Calculated properties

At the rev-vdW-DF2 level, Zr_Mo with adjacent adsorbed H in monolayer 2H-MoTe$_2$ without substrate (remark: the same atoms are lower as another defect; not checked against measurements) shows a binding energy of the complex (neutral defects, positive = bound) of 1.22 eV.
According to r²SCAN, an extra hydrogen atom in an interstitial position near the boundary between HfO$_2$/SiO$_2$ and the (001) face of Si$_{0.75}$Ge$_{0.25}$ strained to match silicon (3.7 Å into the Si0.75Ge0.25 from interface 1, the upper (001) face of Si0.75Ge0.25 against SiO2, bonded to 2 Si at charge +1, bonded to 1 Si at charge -1) (remark: one site in one model; shallow levels aren't counted) has a stable charge state at the VBM of Si$_{0.75}$Ge$_{0.25}$ of 1 e and a lowest-energy charge state with the Fermi level at the Si$_{0.75}$Ge$_{0.25}$ CBM of -1 e.
At the level of a collision-limit estimate on CCSD(T)//PBE0-D3(BJ) with Lindemann falloff, the gas-phase reaction HfI3 → HfI2 + I (remark: not checked against measurements) shows a decadic logarithm of the maximum rate coefficient in s⁻¹ at 300 °C in 100 Pa of N$_2$ of -17.7.
At the HSE06 on r2SCAN geometries level, an O atom (bonded to 1 In and 2 Ga; 3.79 Å from the defect) at an O vacancy holding one H (charge -1; as H on metal; the missing O was bonded to 1 In and 3 Ga; nearest metals Ga at 1.8 Å, Ga at 2.0 Å, In at 2.5 Å, Ga at 2.5 Å and Ga at 3.1 Å) in a-InGaZnO (In:Ga:Zn = 1:4:1) (remark: such values missed their lab check; a learned potential made the glass; metals trap two of the electrons, and in HSE06 such forms are almost never as stable as charge +1) shows a ¹⁷O quadrupole coupling constant (C_Q) of 4.12 MHz.